Calculated properties

We ran r2SCAN meta-GGA on Cu6GeNbS8 (P63mc) (at 300 K) (remark: metallic, and in good metals electrons carry most of the heat; the lattice part leaves out scattering by electrons, so may be too high) and found that its lattice thermal conductivity (a) is 5.2 W/(m K), its lattice thermal conductivity (b) is 5.2 W/(m K) and its lattice thermal conductivity (c) is 4.0 W/(m K). We ran HSE06 hybrid DFT on neodymium heptatantalate (P6̄c2) and found that its electronic permittivity is 4.69, its refractive index is 2.17, its birefringence is 0.062, its reflectance below the gap is 0.136 and its electronic polarisability is 44.3 Å³ per formula unit. When Ca₅Ga₆O₁₄ (Cmc2₁) (calculated at 300 K) is calculated with r2SCAN meta-GGA, the median free path (heat carriers) is 27 nm, the median speed (heat carriers) is 3.1 km/s and the median lifetime (heat carriers) is 6.7 ps. When caesium hexachlorogermanate (Fm3̄m) (calculated at 300 K) is calculated with r²SCAN+rVV10, the cubic forces at classical thermal displacements percent of harmonic is 21, the four phonon percent of heat carrying phonons scattering is 15 and the tunnelling percent of conductivity is 10. We ran r²SCAN+U on YCrIrO₆ (P3̄1c) (calculated at 300 K) and found that its median free path (heat carriers) is 37 nm, its median speed (heat carriers) is 2.7 km/s and its median lifetime (heat carriers) is 12 ps. When conduction-band electrons in B2 ScIr is calculated with r²SCAN + SOC (remark: The undoped crystal's own electrons and holes change the coefficient by 10 μV/K or more up to 10²¹ per cm³ at 300 K, up to 10²¹ at 600 K and up to 10²¹ at 900 K, and the second set's often at heavier doping and lower temperature too. Those values, of which some even have their sign reversed, hang on the overlap, and on giving electrons and holes the same relaxation time. HSE06 gives these bands no gap), the Seebeck coefficient at 300 K (doping 1e+18 per cm³) is 10 μV/K, the Seebeck coefficient at 300 K (doping 1e+19 per cm³) is 10 μV/K, the Seebeck coefficient at 300 K (doping 1e+20 per cm³) is 10 μV/K and the Seebeck coefficient at 300 K (doping 1e+21 per cm³) is -12 μV/K. We ran r²SCAN+U on MnSnGeO₆ (P4₂nm) and found that its mean phonon frequency (Mn) is 342 cm-1, its mean phonon frequency (Sn) is 217 cm-1, its mean phonon frequency (Ge) is 268 cm-1 and its mean phonon frequency (O) is 494 cm-1. When ZnMnCr4S8 (F-43m) is calculated with r²SCAN and HSE06, the elastic constant (C11) is 132 GPa, the elastic constant (C12) is 70.1 GPa and the elastic constant (C44) is 50.7 GPa. When barium metasilicate (C2/c) is calculated with r2SCAN meta-GGA, the mean on site force constant (Ba) is 105 N/m, the mean on site force constant (Si) is 737 N/m and the mean on site force constant (O) is 291 N/m. When TeSe (P1) is calculated with r²SCAN+rVV10 and r²SCAN, the largest shear thickness coupling k2 is 39.9 %, the largest clamped film e31f is 1.32 C/m² and the largest harvesting figure is 7.9 GPa. When Sc₂Zr₈O₁₉ (P4̄m2) is calculated with r2SCAN meta-GGA, the electronic permittivity is 5.01, the ionic permittivity is 41.0, the refractive index is 2.24, the birefringence is 0.095, the reflectance below the gap is 0.146 and the electronic polarisability is 45.0 Å³ per formula unit. We ran r²SCAN+rVV10 on Rb₂PdI₂Br₄ (I4/mmm) and found that its vibrational free energy (50 K) is 14 meV/atom, its vibrational free energy (100 K) is 3 meV/atom, its vibrational free energy (200 K) is -33 meV/atom, its vibrational free energy (298 K) is -81 meV/atom, its vibrational free energy (600 K) is -272 meV/atom and its vibrational free energy (1000 K) is -586 meV/atom. We ran r²SCAN+rVV10 on InAl₄Sb₅ (Imm2) and found that its isochoric specific heat at 298 K is 0.276 J/(g K). When ZnCoON (P4/nmm) (calculated at 600 K) is calculated with r2SCAN meta-GGA, the lattice thermal conductivity (a) is 10 W/(m K), the lattice thermal conductivity (b) is 10 W/(m K) and the lattice thermal conductivity (c) is 5.9 W/(m K). When Cs2MnSe2 (Ibam) is calculated with r²SCAN+rVV10 and HSE06, the strongest infrared line is 199 cm-1, the strongest infrared line's intensity is 216 km/mol, the total infrared intensity is 521 km/mol and the highest polar longitudinal frequency is 234 cm-1. When CsZr2(PO4)3 (R-3c) is calculated with r2SCAN meta-GGA, the vibrational free energy (50 K) is 87 meV/atom, the vibrational free energy (100 K) is 85 meV/atom, the vibrational free energy (200 K) is 76 meV/atom, the vibrational free energy (298 K) is 60 meV/atom, the vibrational free energy (600 K) is -21 meV/atom and the vibrational free energy (1000 K) is -181 meV/atom. When conduction-band electrons in AuN₂Te (P1̄) is calculated with HSE06 + SOC, the Seebeck coefficient at 600 K (doping 1e+18 per cm³) is -700 μV/K, the Seebeck coefficient at 600 K (doping 1e+19 per cm³) is -502 μV/K, the Seebeck coefficient at 600 K (doping 1e+20 per cm³) is -305 μV/K and the Seebeck coefficient at 600 K (doping 1e+21 per cm³) is -117 μV/K. We ran r2SCAN meta-GGA on lutetium carbodiimide (R32) and found that its powder d is 2.53 pm/V, its largest d with pump and harmonic polarised alike is 3.67 pm/V and its Miller ratio is 0.136 pm/V. We ran r2SCAN meta-GGA on Y3AlO6 (Cmc21) (at 300 K) and found that its frequency below which heat is carried in 100 nm grains (50%) is 83 cm-1 and its frequency below which heat is carried in 100 nm grains (90%) is 277 cm-1. We ran r²SCAN+U on InV(PO₄)₂ (C2/m) (calculated at 600 K) and found that its median free path (heat carriers) is 17 nm, its median speed (heat carriers) is 3.5 km/s and its median lifetime (heat carriers) is 4.8 ps. When Zn₂MnTaO₆ (P1) is calculated with r²SCAN+U and HSE06, the electronic permittivity is 4.82, the ionic permittivity is 21.1, the refractive index is 2.19, the birefringence is 0.153, the reflectance below the gap is 0.140 and the electronic polarisability is 14.4 Å³ per formula unit. When InPSe3S (P1) is calculated with r²SCAN+rVV10, the highest phonon frequency is 539 cm-1, the highest longitudinal phonon frequency at gamma is 536 cm-1, the mean phonon frequency is 193 cm-1, the Debye temperature of the mean phonon frequency is 370 K, the widest phonon gap is 106 cm-1 and the zero point energy is 35.9 meV/atom. When KHoBeF6 (P21/m) is calculated with r2SCAN meta-GGA, the rms displacement at 298 K (Be, a) is 0.090 Å, the rms displacement at 298 K (Be, b) is 0.092 Å, the rms displacement at 298 K (Be, c) is 0.088 Å, the rms displacement at 298 K (F, a) is 0.105 Å, the rms displacement at 298 K (F, b) is 0.130 Å and the rms displacement at 298 K (F, c) is 0.126 Å. When MnVSbO₆ (Pbcn) is calculated with r²SCAN+U, the rms displacement at 298 K (Mn, a) is 0.075 Å, the rms displacement at 298 K (Mn, b) is 0.077 Å, the rms displacement at 298 K (Mn, c) is 0.075 Å, the rms displacement at 298 K (V, a) is 0.064 Å, the rms displacement at 298 K (V, b) is 0.061 Å and the rms displacement at 298 K (V, c) is 0.056 Å.